We ran MACE-MPA-0 (machine-learned potential) on Zr₂Pt₂SiGe₃ (#25) (remark: doubtful: the cell and its end members may not have kept one structure) and found that its mixing enthalpy with respect to Pmma ZrPtSi₂ and Pmma ZrPtGe₂ is 5.337 meV per atom.